Calculations on NaSbSe₂ (C2/c, #15) with r2SCAN+rVV10 yield an energy cost of selenium loss to the elemental solid of 0.70 eV per Se atom and a mass fraction released as Se in the first step of 26.1 %.